| Compound | Symmetry | Functional | Average volume per atom [Å3/atom] |
|---|---|---|---|
| As2Te2S | R-3m | r2SCAN+D4 | 25.8 |
| AcCuSb2 | P4/nmm | r2SCAN+rVV10 | 26.6 |
| WS4 | C2 | r2SCAN+D4 | 20.9 |
| ZnGeP2S6 | R3 | r²SCAN | 22.1 |
| CsCu12Se12 | Fmmm | r2SCAN+rVV10 | 22.5 |
| CsIF | I4/mmm | r2SCAN+rVV10 | 33.1 |
| Pb2B2O5 | C2/c | r²SCAN | 14.8 |
| Mo9Al2Si | P4_2/mmc | r²SCAN | 14.9 |